Simulation summary

Compound	Symmetry	Theory	Result
orthorhombic Ba4N2Cl5	Immm	r2SCAN, with a whole hole	absorption cross-section at the first N K-edge peak with a full core hole 0.626 Mb; full-core-hole first-peak position in N 1s XAS 396.93 eV; position of the first maximum in the first derivative of the full-core-hole N K-edge XAS spectrum 396.5 eV; N K-edge XANES main peak position with a full core hole 400.7 eV
monoclinic Cs2N2Cl	C2/m	r2SCAN, with a whole hole	absorption cross-section at the first N K-edge peak with a full core hole 2.492 Mb
L-Mg2NF	-	r2SCAN, with a whole hole	absorption cross-section at the first N K-edge peak with a full core hole 1.414 Mb; full-core-hole first-peak position in N 1s XAS 399.51 eV; position of the first maximum in the first derivative of the full-core-hole N K-edge XAS spectrum 398.9 eV; N K-edge XANES main peak position with a full core hole 402.9 eV